We ran rev-vdW-DF2 on CCC* on mixed Ru/Si-terminated RuSi(110) (CsCl structure) and found that its shortest C-Si distance (adsorbate C, surface Si) is 1.92 Å, its shortest C-Ru distance (adsorbate C, surface Ru) is 2.14 Å and its d_C–C of the adsorbed species is 1.35 Å. We ran DFT (r2SCAN) on amorphous InGaZnO4 (cooled at 3 K/ps) (remark: a learned potential made the glass) and found that its In–O bond length (mean) is 2.182 Å, its Ga–O bond length (mean) is 1.888 Å, its Zn–O bond length (mean) is 2.015 Å, its average number of nearest neighbors per In atom is 5.54, its average number of nearest neighbors per Ga atom is 4.32 and its average number of nearest neighbors per Zn atom is 4.23. When H₂ adsorbed on the clean m-HfO₂(1̄11) surface (adsorbed as the whole molecule, 0.76 per square nanometre) is calculated with r2SCAN+rVV10, the surface distortion energy is 0.01 eV, the adsorbate distortion energy is 0.00 eV, the adsorbate-surface interaction energy E_int at the adsorbed geometry is -0.22 eV, the ΔEc,nl on adsorption (nonlocal dispersion term) is -0.06 eV, the ΔE_ZPE on adsorption is 0.10 eV and the highest adsorbate harmonic frequency is 4268 cm^-1. When an antiparallel bilayer of PtSe2 on HfSe2 sliding from AbC AcB to AbC BaC stacking (sites lettered from the bottom, anions in capitals, strained to a common lattice) is calculated with r2SCAN+rVV10 (remark: not checked against measurements), the sliding barrier (out of AbC AcB stacking) is 24.35 meV per unit cell, the sliding barrier per area (out of AbC AcB stacking) is 2.036 meV/Å², the sliding barrier (out of AbC BaC stacking) is 8.50 meV per unit cell and the peak interlayer shear stress (out of AbC AcB stacking) is 410 MPa. When the reaction Si-H* + SiH4 → Si-SiH3* + H2 on Si(110), with one H on each top Si atom (1.25 nm² cell) is calculated with HSE06-D3(BJ)//r2SCAN+rVV10 (remark: not checked against measurements), the ΔE_rxn (separated reactants → adsorbed products) is -0.25 eV, the ΔE_rxn (separated reactants → separated products) is -0.19 eV and the energy of desorption of the volatile product is 0.06 eV. We ran r2SCAN+rVV10 on Hf(NO3)4 adsorbed on clean TiN(100) surface (1.16 nm² periodic slab model) (remark: a lower, reacted state exists; the adsorbed molecule has a nearly broken bond) and found that its minimum N(molecule)–Ti(surface) distance is 2.02 Å, its minimum O(molecule)–Ti(surface) distance is 2.11 Å, its minimum Hf(molecule)–N(surface) distance is 2.42 Å, its largest Hf-O bond stretch on adsorption is 48 % and its net Bader charge on the adsorbed molecule is -2.54 e. When Ru at the Zr position in polar orthorhombic zirconium oxide is calculated with DD-RSH-CAM, the r_min(Ru–O), charge state q = -2 is 2.07 Å, the displacement of Ru from the lattice site in charge state -2 is 0.43 Å, the r_min(Ru–O), charge state q = -4 is 2.01 Å and the displacement of Ru from the lattice site in charge state -4 is 1.04 Å. We ran optB88-vdW//rev-vdW-DF2 on the reaction CHCHCHC* + O* → CCHCHC* + OH* on Mo(110) (remark: the same calculation in rev-vdW-DF2 missed its lab check) and found that its energy barrier measured from the isolated adsorbed reactants is 1.40 eV. When amorphous TaB₂ (spin-degenerate calculation) is calculated with DFT (r2SCAN) (remark: a learned potential made the glass), the average Bader charge of B is -0.72 e and the average Bader charge of Ta is 1.44 e. When the reaction MoOI* → MoO* + I* on Mo/Si-terminated tetragonal MoSi2(110) is calculated with RPBE//rev-vdW-DF2 (remark: this method puts whole depositions too far uphill), the energy change of the surface reaction, each species adsorbed on its own is 1.14 eV. We ran r2SCAN+rVV10//rev-vdW-DF2 on the reaction of RhH(PF₃)₄(g) with 9/2 O₃(g) to give Rh(s), 4 POF₃(g), 9/2 O₂(g) and 1/2 H₂O(g) (remark: this method missed its lab check, putting depositions too far uphill) and found that its reaction energy without zero-point or thermal corrections is -19.09 eV, its Gibbs free energy of reaction at 200 °C and 1 bar partial pressure of each gas is -21.22 eV, its Gibbs free energy of reaction at 300 °C and 1 bar partial pressure of each gas is -21.68 eV and its Gibbs free energy of reaction at 400 °C and 1 bar partial pressure of each gas is -22.12 eV. We ran LC-ωPBE-D3(BJ)/SMD//B3LYP-D4 on the aqueous cleavage of the Si-Ge bond of SiH2(GeH3)-GeH3 (a cluster model of SiGe) by water (helped by H3PO4) (3 further explicit waters, etchant at 1 mol/L, direct path with no adduct) (remark: this method missed its lab check; a structure keeps a stray imaginary mode) and found that its ΔG(separated reactants → intermediate) at 25 °C, with the bond cleaved and a new substituent on the central atom is 139.6 kJ/mol.